Computed values

wurtzite AlN [P63mc], O on N's site, charge +1, atom: Al with 3 N at 1.86 to 1.87 Å and 1 O at 1.95 Å, 2.0 Å from the defect by PBEsol ΔSCF on r2SCAN geometries (remark: such values missed their lab check, which had only other elements) -> change in aluminum 2p binding energy from its perfect-crystal value 1.14 eV
sapphire (alumina), Se_O defect, charge 0, atom: Al with 5 O at 1.77 to 2.12 Å and 1 Se at 2.15 Å, 2.2 Å from the defect by r2SCAN ΔSCF (remark: such values missed their lab check, which had only other elements) -> change in aluminum 2p binding energy from its perfect-crystal value -0.53 eV, Al 2p initial-state CLS vs. defect-free bulk -0.26 eV, final-state relaxation contribution to the Al 2p BE shift from the perfect-lattice value -0.27 eV
amorphous Al2O3 on amorphous Si3N4, Al atom (bonded to 3 O at 1.77 to 1.89 Å and 1 N at 1.83 Å; 0.4 Å into the amorphous Al2O3 from the interface) in a stack by PBEsol ΔSCF on HSE06 geometries (remark: atoms' shifts narrowly missed their lab check; one small model of the interface; the frozen core made Al's shifts 12% off in test molecules) -> Al 2p core-level shift with respect to the mean binding energy in the a-Al₂O₃ interior -0.53 eV, initial-state shift ΔEB of the Al 2p level relative to its mean in the interior of the amorphous Al₂O₃ -0.29 eV, Al 2p binding-energy shift due to final-state effects (reference: average line inside the amorphous Al₂O₃ film) -0.24 eV
Al₂O₃ on the In-terminated InP(001) surface, Al atom (bonded to 5 O at 1.86 to 1.96 Å; 4.5 Å into the amorphous Al2O3 from the interface) in a stack by HSE06 ΔSCF (remark: atoms' shifts narrowly missed their lab check; one small model of the interface; the frozen core made Al's shifts 12% off in test molecules) -> Al 2p core-level shift with respect to the mean binding energy in the a-Al₂O₃ interior 0.38 eV